According to DFT-LDA, BiSb2Te4 [R-3m, rhombohedral] has a ΔHf of -0.10 eV atom⁻¹.

According to r²SCAN, a Na substitutional on Zr (8-fold site) in Zr5CuSb3 [P6_3/mcm, hexagonal] (1 of 20 replaced) has an a-axis lattice constant of 8.612 Å, a lattice constant c of 5.843 Å, an average distance from the impurity site to the 8 nearest atoms of 3.028 Å and a relative change in mean atomic volume of 0.372 %.

At the r²SCAN+D3(BJ) level, Sr2Ir4SnSb3 [C222, orthorhombic] shows a density of states N(E) averaged over approximately EF ± 0.4 eV of 0.514 states/eV per atom.

At the r²SCAN level, a Zr substitutional on Hf in ordered HfTa0.5Nb0.5Ge [Immm, orthorhombic] (1 of 10 replaced) shows a density of states N(E) averaged over approximately EF ± 0.4 eV of 0.443 states/eV per atom.

At the r²SCAN level, a Rh substitutional on Nb in D022 NbAl3 (1 of 9 replaced) shows a substitution energy E_sub of 0.42 eV.

At the GGA-PBEsol level, As substituting for O (site 1 of 5) in Ba2TiSnO6 [Pmm2] (1 in 24) shows a M_tot per cell of 1 μ_B and a largest atomic spin magnetic moment of 0.365 μ_B.

At the SOGGA level, a neutral Zn-on-V antisite in V2Ir3Zn [P4/mmm] (24-atom cell) shows a density of states N(E) averaged over approximately EF ± 0.4 eV of 0.741 states/eV per atom.

At the r²SCAN level, a neutral Sb-on-Bi antisite in BaZnBiSb [C2/m, monoclinic] (calculated in a cell of 32 atoms) shows a mean radial displacement of the defect's first coordination shell (positive outward) of -0.030 Å and a largest displacement magnitude among host-lattice atoms of 0.031 Å.

According to r²SCAN+SOC, Cs2CuAuCl6 [I4/mmm, tetragonal] has a ΔHf of -1.35 eV atom⁻¹.

According to GGA-PBEsol, TaV5Nb [P-1] has a calculated energy gap of 0.00 eV.

At the r²SCAN level, Zr2Pd9Ge [P4/mmm] shows an a-axis lattice constant of 3.973 Å and a lattice constant c of 11.85 Å.

According to mBEEF, the (110) surface of CaSnO3 [Cmcm] (6.0 Å film) has a calculated smallest valence-to-conduction band gap at the same k-point of 2.363 eV.

According to GGA-PBEsol, the NbNi2Al3 (110) surface [P4/mmm, tetragonal] (6.0 Å thick film) has a calculated energy gap of 0.00 eV.

At the r²SCAN level, PdPt7Te12 [Pm, monoclinic] (remark: doubtful: it includes the strain energy of another functional's geometry) shows a Pt2Te3–Pd2Te3 mixing energy (R-3m endmembers as reference) of 5.820 meV atom⁻¹.

At the HSE level, Sb4Te3 [R-3m, rhombohedral] shows a calculated ε(lowest unoccupied) − ε(highest occupied) of 0.090 eV.

At the GGA-PBEsol level, Nb2CrFe2Ru [C2/m, monoclinic] shows a ΔHf of -0.15 eV atom⁻¹.

According to HLE17, RbTcF6 [R-3m, rhombohedral] has a calculated energy gap of 0.00 eV.

According to MACE-MPA-0 (machine-learned potential), a Cl substitutional on Se in MoCu3Se4 [P-43m, cubic] (1 of 16 replaced) has a substitution energy E_sub of 0.15 eV.

According to PBEsol+D3, a neutral As monovacancy (site 1 of 2) in ordered GaAs0.4Sb0.6 [Cm, monoclinic] (30-atom supercell, elemental reference states) (remark: doubtful: it includes the strain energy of another functional's geometry) has an energy of formation of 2.87 eV.

At the EAM (force field) level, the (110) surface of MoFe2Al [Fm-3m] (6.1 Å film) (remark: not the ground state) shows a surface energy σ of 1.62 J m-2.

At the vdW-DF2 level, ordered In0.375Ga0.125Al0.5Sb0.125As0.875 [Pm, monoclinic] shows an average volume per atom of 28.6 A^3/atom.

According to HSE, Cd5Hg2S6Se [Imm2] has a calculated largest gap near EF of 1.183 eV and a calculated ε(lowest unoccupied) − ε(highest occupied) of 1.183 eV.

At the PBEsol+DMFT level, rhombohedral LaNiO3 shows a largest lasting magnetic moment of any d shell in the paramagnetic regime of 0.563 μ_B and a max. instantaneous d moment of 1.354 μ_B.

According to BEEF-vdW, a Ba substitutional on La in SrLaRu2Ge2 [P4mm, tetragonal] (1 of 4 replaced) has a substitution energy E_sub of 0.66 eV.

At the r²SCAN+D3(BJ) level, Y2Cu2O5 [C2/m, monoclinic] shows a density of states N(E) averaged over approximately EF ± 0.2 eV of 0.281 states/eV per atom.

According to GGA-PBEsol, K2Li4LuScSb4 [C2/m] (remark: doubtful) has an electron band mass of 0.77 mₑ.

At the MACE-MPA-0 (machine-learned potential) level, a neutral Sn-on-Si antisite (site 1 of 2) in ordered Sn0.6Si0.4 [Imma, orthorhombic] (Sn-rich limit, 30-atom supercell) shows an energy of formation of 0.21 eV.

According to HSE, Cl substituting for Br in ScBi2S4Br [C2/m] (1 in 6) has a calculated largest gap near EF of 2.598 eV and a calculated ε(lowest unoccupied) − ε(highest occupied) of 2.598 eV.

At the GGA-PBEsol level, a W substitutional on Ta (site 1 of 3) in a sheet of Ta5S8 (1 of 10 replaced) shows a substitution energy E_sub of 1.28 eV.

At the SOGGA level, Bi substituting for S (site 2 of 3) in NaScP2S6 [Fdd2] (1 in 24) shows a calculated ε(lowest unoccupied) − ε(highest occupied) of 0.357 eV.

According to r²SCAN+D3(BJ), Br substituting for S (site 9 of 9) in Sn4PtS9Se [Cm] (5.56% Br) has an a-axis lattice constant of 22.14 Å, a lattice parameter b of 3.689 Å, a lattice constant c of 8.798 Å, an average distance from the impurity site to the 3 nearest atoms of 2.861 Å and a relative change in mean atomic volume of 2.349 %.

At the r²SCAN level, a neutral C interstitial in Y2PtGa8 [P4/mmm] (44-atom cell) shows a largest displacement magnitude among host-lattice atoms of 0.880 Å.